Crystal; Symmetry; System; Theory; Root-mean-square displacement of Au along one axis at 298 K by r2SCAN [Å]
hexagonal ScAuSi; P-6m2, no. 187; element: Au; r2SCAN, harmonic; 0.075